Calculated properties

Formula; Space group; Functional; Result
Sc8Te9Se3; Pm, monoclinic; r²SCAN; "density 5.665 g/cm³; mean distance to the nearest neighbour 2.894 Å; lattice constant a 11.30 Å; lattice constant b 3.998 Å; lattice constant c 11.32 Å; β of the conventional cell 90.09 °"
CsTl3Cd2Ti2O8; P-4, tetragonal; HSE06; "density 6.524 g/cm³; mean distance to the nearest neighbour 2.121 Å; lattice constant a 5.972 Å; lattice constant c 8.527 Å; mean distance from Cs to its 4 nearest neighbours 2.988 Å; mean distance from Tl to its 4 nearest neighbours 2.825 Å"
Pb4Sn4SeS5Te2; Fmm2, orthorhombic; r²SCAN; "density 6.535 g/cm³; mean distance to the nearest neighbour 2.880 Å; lattice constant a 8.528 Å; lattice constant b 12.17 Å; lattice constant c 17.60 Å; mean distance from S to its 6 nearest neighbours 3.048 Å"
Ni3PtSi4; Pm, monoclinic; r²SCAN; "density 7.888 g/cm³; mean distance to the nearest neighbour 2.300 Å; lattice constant a 5.232 Å; lattice constant b 3.406 Å; lattice constant c 5.712 Å; β of the conventional cell 90.21 °"
Mg3CuO4; Pm-3m, cubic; r²SCAN; "density 4.518 g/cm³; mean distance to the nearest neighbour 2.096 Å; lattice constant a 4.192 Å; mean distance from Mg to its 6 nearest neighbours 2.096 Å; mean distance from Cu to its 6 nearest neighbours 2.096 Å"
Ba4Ru4As3PF4; I4mm, tetragonal; r²SCAN; "density 6.572 g/cm³; mean distance to the nearest neighbour 2.490 Å; lattice constant a 5.904 Å; lattice constant c 18.63 Å; mean distance from P to its 4 nearest neighbours 2.312 Å; mean distance from As to its 4 nearest neighbours 2.443 Å"
SiGeS4; I41/a; r²SCAN+D3(BJ); "density 2.959 g/cm³; mean distance to the nearest neighbour 2.156 Å; lattice constant a 4.826 Å; lattice constant c 22.07 Å; mean distance from Ge to its 4 nearest neighbours 2.238 Å; mean distance from Si to its 4 nearest neighbours 2.139 Å"
Sr2Ni2SnGe3; Cm, monoclinic; r²SCAN; "density 6.254 g/cm³; mean distance to the nearest neighbour 2.619 Å; lattice constant a 8.951 Å; lattice constant b 8.543 Å; lattice constant c 9.023 Å; β of the conventional cell 104.4 °"